Simulation summary

crystal & symmetry & case & theory & remark & ΔHf [eV atom⁻¹] & measured \\
\hline
Mo2CrTiN4 & P-3m1 & - & HSE06 & - & -0.60 & - \\
antiperovskite Y3TlC & - & - & rSCAN & doubtful: it includes the strain energy of another functional's geometry & -0.69 & - \\
TiIrGe & P-62m & - & HSE06 & - & -0.85 & - \\
TeAsCl & P3m1 & - & rev-vdW-DF2 & - & -0.41 & - \\
tetragonal SrCuO2 & - & - & RPA@r2SCAN & doubtful: it includes the strain energy of another functional's geometry & -1.91 & - \\
MoAg2Co & Cmcm & - & PBEsol & - & 0.53 & - \\
YScOS2 & P4/nmm & - & PBEsol & - & -2.55 & - \\
Nb4Mn3Fe & Pmmm & - & PBEsol & - & -0.13 & - \\
NbGa2O4 & Imma & - & PBEsol & - & -1.75 & - \\
Ru6Ge2Si & P-62m & - & AM05 & doubtful: it includes the strain energy of another functional's geometry & -0.13 & - \\
TaV8Mo & C2/m & - & MACE-MPA-0 (machine-learned potential) & - & -0.01 & - \\
MgCd2Sc6Al3 & C2/m & - & MACE-MPA-0 (machine-learned potential) & - & -0.33 & - \\
NiSiS & Pca21 & - & HSE06 & - & -0.48 & - \\
Ta3TiC2Pb2 & P3m1 & - & r2SCAN+SOC & - & -0.39 & - \\
In2Al5P6As & R3m & - & PET-MAD-S 1.6+D3(BJ) (machine-learned potential) & - & -0.58 & - \\
Nb2Ni & I4/mcm & - & RPA@r2SCAN & - & -0.16 & - \\
LiPd2In & Fm-3m & - & HSE06 & - & -0.75 & - \\
TeAsBr & P3m1 & - & r2SCAN+D3(BJ) & - & -0.34 & - \\
CaGeAs2O8 & C2/m & - & AM05 & doubtful: it includes the strain energy of another functional's geometry & -1.60 & - \\
Cd4MnPd5 & P4/mmm & spins ferromagnetic & r2SCAN & doubtful: it includes the strain energy of another functional's geometry & -0.46 & - \\
In2GaAlSb4 & Amm2 & - & PBEsol & - & -0.08 & - \\
rock-salt HgS & Fm-3m & - & r2SCAN & - & -0.04 & HgS (cinnabar, P3121): formation enthalpy = -0.301 eV/atom (298 K) \\
K2AlH5 & P4/mmm & - & PET-OMat-S (machine-learned potential) & - & -0.25 & - \\
Cd2NiC10N4O8H14Cl4 & P-1 & - & HSE06 & - & -0.67 & - \\
Zr2Sn & P4/nmm & - & WC & doubtful: it includes the strain energy of another functional's geometry & -0.50 & - \\
MgNbPt2 & P4/mmm & - & r2SCAN & - & -0.82 & - \\
Nb5Al2C2N & R-3m & - & r2SCAN & - & -0.74 & - \\
Ni2AgRu4 & Imm2 & - & PET-OMat-S (machine-learned potential) & - & 0.20 & - \\
Cu4In3Bi & C2/c & - & PET-MAD-S 1.6 (machine-learned potential) & - & 0.04 & - \\
Ta5W4Al & P4/mmm & - & SevenNet-l3i5 (machine-learned potential) & - & -0.18 & - \\
PuTl3 & Pm-3m & - & PBEsol & - & -0.19 & - \\
Zr2HfCu3 & P4/mmm & - & r2SCAN & doubtful: the cells may be in different spin or electronic states, so their differences needn't come from the stated change & -0.10 & - \\